Calculated properties

Task: estimate the r2SCAN on HSE06 geometries result for a Zr–Zr defect pair (Zr_Al–Zr_Al) in 2H-aluminum nitride (q = +1, S = 1/2, approximate Cs symmetry).
Answer: net unpaired spin on all aluminum atoms combined 0.12 electrons, net unpaired spin on all nitrogen atoms combined 0.29 electrons and net unpaired spin on all zirconium atoms combined 0.59 electrons

Q: What does HSE06 on r2SCAN geometries give for an O atom (bonded to 4 Zn; 2.84 Å from the defect) at an O vacancy with one H 2.8 Å away (charge -1; as H on metal; the missing O was bonded to 1 Ga and 2 Zn; the metals nearest to the vacant site are Zn at 1.5 Å, Ga at 1.6 Å, Zn at 1.9 Å, Zn at 3.2 Å and Zn at 3.5 Å) in a-Ga-Zn-O (cation ratio Ga:Zn = 1:5) (remark: such values missed their lab check; a learned potential made the glass; metals trap two of the electrons, and in HSE06 such forms are almost never as stable as charge +1; the sign means little, as η is near 1)?
A: The ¹⁷O quadrupole coupling C_Q (eQV_zz/h) is -2.16 MHz.

Q: What does PBE0-D3(BJ)/SMD//B3LYP-D4 give for the aqueous reaction SiF3-NHSiH3 + F⁻ (Si–N cleavage, SiN_x cluster model) (with 4 extra explicit water molecules and 1 M etchant, via an associative route) (remark: this method missed its lab check)?
A: The Gibbs free energy of the third intermediate (adduct) relative to the separated reactants at 25 °C is -46.4 kJ/mol, the ΔG_TS4 relative to the sum of the isolated reactants (Si-N scission, T = 25 °C) is -26.5 kJ/mol and the Gibbs free energy of the product complex relative to the separated reactants at 25 °C is -46.2 kJ/mol.

Task: estimate the DD-PBE0 on HSE06 geometries result for a Mn substitutional on Ge (Mn_Ge) in rutile germania (P42/mnm, tetragonal) (charge -1, spin 2, about D2h symmetry, nucleus: Ge with 6 O at 1.87 to 1.93 Å, 3.41 Å from the atom with the most spin, mean of 4 alike).
Answer: germanium-73 quadrupole coupling constant (QCC) 13.6 MHz and N↑ − N↓ in the atom's Voronoi cell 0.002 electrons

Task: estimate the r2SCAN+rVV10 result for zinc blende Zn0.67Mg0.33O with Al on 4.17% of the cation sites and compensating vacancies on 2.08% of the cation sites (stress-free, one quasi-random Zn29Mg16Al2O48 cell).
Answer: Q_Bader(Mg), mean 1.73 e, Q_Bader(Zn), mean 1.27 e, Q_Bader(Al), mean 2.56 e and Q_Bader(O), mean -1.45 e

Q: What does r2SCAN on r2SCAN+rVV10 geometries give for an F atom (in CHF2; bonded to C; accepting an H bond from N; one of 2 alike) of reacted CF2 (turned into CHF2 (with H from the slab, on N)) on Si(100)(2×1) with 0.5 ML NH2 and 0.5 ML H paired on each dimer, with NH2 confined to one side of the row (adsorbed at a surface density of 0.85 × 10¹⁴ per cm²) (remark: other products may be lower)?
A: The ground-state partial charge on F from Bader analysis is -0.67 e, the final-state partial charge on F from Bader analysis, including the charge of the core hole is 0.05 e, the adsorbate Bader electron gain in the core-hole state (overstates charge transfer) is 0.36 and the difference between the highest and lowest initial-state F 1s shifts of like atoms is 0.11 eV.

Q: What does r²SCAN give for an In atom (bonded to 6 O at 2.08 to 2.41 Å) in a-In-Zn-O (cation ratio In:Zn = 2:1) (quenched structure 4, no defects) (remark: such values missed their lab check, which had only other elements; a learned potential made the glass)?
A: The C_Q(¹¹⁵In) is 235 MHz and the η (EFG) is 0.19.

Task: estimate the r²SCAN result for an In atom (bonded to 4 O; to 5 O without the defect; 2.61 Å from the defect) at an O vacancy holding two H (charge +2; as one H on metal and a hydroxyl; the missing O was bonded to 1 In, 1 Ga and 2 Zn; nearest metals Ga at 1.9 Å, Zn at 2.0 Å, In at 2.6 Å, Ga at 3.3 Å and Zn at 3.5 Å) in amorphous phase of In-Ga-Zn-O with 1:1:4 cation stoichiometry (remark: such values missed their lab check, which had only other elements; a learned potential made the glass; the structure isn't a minimum in HSE06).
Answer: C_Q(¹¹⁵In) 301 MHz and η (EFG) 0.46

Q: What does HSE06 on r2SCAN geometries give for an extra La atom in amorphous CaMgSi2O6 (Fermi level at mid-gap) (remark: not checked against measurements; a learned potential made the glass)?
A: The ground-state charge state is 3 e.

Task: estimate the RPBE//rev-vdW-DF2 result for the reaction Ni(CH2CHCH2)(Cp)* → Ni(CH2CHCH)(Cp)* + H* on Al/Ni-terminated NiAl(110) precovered with 3.0 (Cp) per nm² (supercell area of 1.64 nm²) (remark: the barrier may be too high, as the path starts above the reactants' lowest state; the reactant is unbound in this method, so this means little).
Answer: activation barrier relative to the adsorbed reactant 2.49 eV

Q: What does harmonic transition-state theory on RPBE//rev-vdW-DF2 give for the elementary step CH2CN* → CH2* + CN* on HfN(100) with mixed Hf/N termination?
A: The log10 k_fwd (s⁻¹) at 200 °C is -4.1, the log10 k_fwd (s⁻¹) at 300 °C is -1.2, the log10 k_fwd (s⁻¹) at 400 °C is 0.9 and the 300 °C reverse rate constant per site at unit coverages, log10(k/s⁻¹) is 4.4.

Task: estimate the r2SCAN with half a core hole result for an O atom (neighbours Ga at 1.92 Å (which has 3 O), In at 2.15 Å (5 O), In at 2.23 Å (6 O), In at 2.39 Å (6 O); 3.2 Å from the defect) at an O vacancy (charge 0; the missing O was bonded to 1 In, 1 Ga and 1 Zn; nearest metals Ga at 1.5 Å, In at 1.9 Å, Zn at 2.5 Å, Ga at 3.4 Å and Zn at 3.5 Å) in amorphous In-Ga-Zn oxide (In:Ga:Zn = 2:1:1) (1 eV broadening, energy scale calibrated to ZnO's measured peak) (remark: not checked against measurements; a learned potential made the glass).
Answer: O K-edge σ_abs at peak 1 of 3 0.89 Mb, cross section at the 2nd of 3 maxima in the O K-edge NEXAFS 1.23 Mb and peak absorption cross section σ_peak at the oxygen K edge (3rd peak out of 3) 0.40 Mb

Q: What does harmonic transition-state theory on rev-vdW-DF2 give for the surface reaction MoO2Cl2_ads → MoOCl2_ads + O_ads on Mo(321) with 5.4 × 10¹⁴ cm⁻² of preadsorbed Si (supercell area of 1.11 nm²) (remark: this method missed its lab check on clean surfaces' barriers; may be too fast, as any rise to the separated fragments isn't counted)?
A: The log₁₀ of the surface reaction probability per collision from the gas phase at 300 °C is 0.0.

Q: What does RPBE//r2SCAN+rVV10 give for the reaction HBr(g) → Br(surface) + 1/2 H2(g) on initially bare Pd(111), after adsorbing 7.6 Br per nm² (0.79 nm² cell) (remark: r2SCAN+rVV10 missed its lab check; a rebuilt layer, which a real surface needn't reach; its electronic state is in doubt; r2SCAN+rVV10's magnetism here may be an artefact)?
A: The mean energy change of the reaction on going from zero to this coverage is -0.31 eV.

Task: estimate the one-shot HSE06 on r2SCAN+rVV10 orbitals and geometries result for a free-standing (010) film of 6 cation layers cut from polar orthorhombic (Pca21) HfO2 (polar axis c, 2×1 cell, bare, doped with 2 N for O and 1 O vacancy per 53 Å² cell, dopants in the middle layers) (remark: not checked against measurements; the doped film is only metastable; the k-mesh can miss a band edge).
Answer: ionization energy of the face with the higher pre-doping vacuum level 8.86 eV, ionisation potential at the surface with the lower vacuum level before doping 8.86 eV, EA of the face with the higher vacuum level before doping 3.73 eV, electron affinity of the surface that had the lower vacuum level before doping 3.72 eV and calculated E_gap (counting any surface states) 5.14 eV

Q: What does r2SCAN+rVV10 give for the band of the antisymmetric C-H stretch of CH3 bonded to C (4 modes per cell) at the reacting site after the step O-SiMe3* + AlMe2(OiPr) → O-AlMe(OiPr)* + SiMe4 (earlier: SiMe3(NMe2) binds at O-H and loses NMe2 as HNMe2) on α-cristobalite SiO2(101) with 4.9 single silanols per nm² (1.6 nm² cell) (remark: not checked against measurements; the product may have lower forms)?
A: The IR band intensity per simulation cell (electric field along the surface normal) is 23 km/mol.

Task: estimate the HSE06-D3(BJ)//r2SCAN+rVV10 result for a neutral Te atom on Ge's site in Ge(001)-2x1:Cl (1.28 nm² supercell) (remark: r2SCAN+rVV10 missed its lab check; its electronic state is in doubt).
Answer: segregation energy from layer 9 to the surface layer, negative if favorable -1.90 eV, segregation energy from layer 9 to layer 2, negative if favorable -1.38 eV, E(layer 3, between dimer rows) − E(layer 9) -0.34 eV, energy change on moving the atom from the ninth to the fourth layer, between dimer rows -0.21 eV, energy change on moving the atom from the ninth to the fourth layer, beneath a dimer row 0.02 eV and E(layer 6) − E(layer 9) -0.03 eV

Q: What does r2SCAN on HSE06 geometries give for F on O's site next to Hf on Zr's site in monoclinic ZrO2 (P21/c) (charge 0, spin 1/2, on the O site with 3 Zr at a mean 2.09 Å, about C1 symmetry, nucleus: Zr with 7 O at 2.04 to 2.28 Å, 3.37 Å from the atom with the most spin) (remark: not checked against measurements)?
A: The quadrupole interaction constant eQV_zz/h for zirconium-91 is -20.9 MHz.

Q: What does HISS give for the F-decorated V_As near the interface between Al2O3 and cation-terminated In0.5Ga0.5As(001) (4.9 Å into the In0.5Ga0.5As from interface 1, its upper cation-terminated (001) face against Al2O3) (remark: one site in one model; one charge is only metastable; includes a wider rearrangement of the stack; the same calculation in HSE06 missed its lab check)?
A: The thermodynamic charge transition level ε(+2/+1) referenced to the In0.5Ga0.5As valence band maximum is 0.87 eV.

Q: What does HSE06 give for an Os substitutional on Mg (Os_Mg) in rock-salt magnesium oxide (charge +1, spin 1/2, about D4h symmetry, nucleus: O with 1 Os at 2.07 Å and 5 Mg at 2.13 to 2.16 Å, 2.07 Å from the atom with the most spin, mean of 4 alike)?
A: The ¹⁷O A_iso is -2.85 MHz, the ¹⁷O anisotropic HFCC A_aniso (A∥ = A_iso + 2A_aniso) is -8.74 MHz, the ¹⁷O quadrupolar coupling constant CQ is -3.88 MHz, the quadrupole asymmetry parameter is 0.50, the N↑ − N↓ in the atom's Voronoi cell is 0.053 electrons and the p-orbital spin population in the atom's PAW sphere is 0.030 electrons.

Q: What does r2SCAN+rVV10 give for a single Nb adatom at an A step (with a square microfacet) of Cu(111) (remark: this method missed its lab check on metal adatoms; the adatom is metastable, as it's lower once it enters or rearranges the surface)?
A: The step-foot adsorption energy, E_ads = E(slab+atom) − E(slab) − E(atom) is -4.548 eV.

Q: What does HSE06 (partly with r2SCAN force constants) + T-matrix and Boltzmann transport give for a Co substitutional on In (Co_In) in indium gallium zinc oxide (ZnInGaO4) (R3m, rhombohedral) (ordered model, q = +1, S = 1/2, without phonon-carrier scattering, n_def = 1×10²⁰ cm⁻³, T = 300 K, within the RTA) (remark: the same calculation in r2SCAN missed its lab check on dopants that give free carriers; the defect's scattering is probably a little low; leaves out scattering by the defect's spin or reorientation; the change in the bonds probably reaches beyond the atoms calculated; the real, disordered material conducts heat much less well)?
A: The frequency below which phonons contribute 50% of κL is 1.7 THz and the cutoff phonon mean free path for 50% accumulation of κ_lat is 190 nm.

Q: What does PW6B95-D3(BJ)//ωB97X-D3(BJ) give for the reactant adduct in the vapor-phase protolysis step Al(CH3)2Cl + H2O2 → Al(CH3)(OOH)Cl + CH4 (total electron spin 0) (remark: not checked against measurements)?
A: The 298 K enthalpy referenced to the isolated reactants is -80.4 kJ/mol.

Task: estimate the LAK on r2SCAN geometries result for an O atom (bonded to 1 In and 3 Zn; to 2 In and 2 Zn without the defect; 2.79 Å from the defect) at an O vacancy with one H 4.0 Å away (charge -1; as H on metal; the missing O was bonded to 4 Zn; the metals nearest to the vacant site are In at 1.9 Å, Zn at 2.0 Å, Zn at 2.0 Å, Zn at 2.0 Å and In at 3.2 Å) in a-In-Zn-O (cation ratio In:Zn = 1:5) (remark: such values missed their lab check; a learned potential made the glass; it may ionize in a larger cell; metals trap two of the electrons, and in HSE06 such forms are almost never as stable as charge +1).
Answer: ¹⁷O quadrupole coupling C_Q (eQV_zz/h) -2.67 MHz